DFT results

r²SCAN gives Ta2Ir5Co intermetallic (Amm2, orthorhombic) (-1% (001) biaxial strain) a longest Co bond length in the first coordination shell of 2.815 Å and an ε⊥ (normal to the (001) plane) of 0.695 %. r²SCAN gives Be3 Hg1 S3 Te1 (R3m, rhombohedral) a volume per atom of 19.2 Å3/atom. HISS gives MnPdNi4 intermetallic (F-43m, cubic) (uudd state) a theoretical bandgap energy of 0.00 eV. SevenNet-0+D3(BJ) (machine-learned potential) gives BiPOS2 (P4/nmm) a volume per atom of 18.8 Å3/atom. B3LYP gives CaSn2Se3 (P-3m1) an absorption edge at α = 10 μm⁻¹ of 2.585 eV, a R(589 nm) of 34.27 %, a 589 nm refractive index of 3.822, an imaginary refractive index (589 nm) of 0.081, a 193 nm refractive index of 1.060 and an imaginary refractive index (193 nm) of 2.071. HSE gives the hafnium titanium cobalt boride HfTiCo2B6 (C2/m, monoclinic) (pressurized to 2.5 GPa) a theoretical bandgap energy of 0.00 eV. HSE gives Ge1 Ni2 Si3 W2 (P4mm, tetragonal) (+3% shear deformation between [100] and [001]) a density of states within about 0.2 eV of the Fermi energy of 0.552 states/eV per atom, a strain energy Es of 1.275 meV/atom and a tangential stress of 0.643 GPa. optPBE-vdW gives MgSc2Se4 (I-4) a bulk elastic modulus of 25 GPa.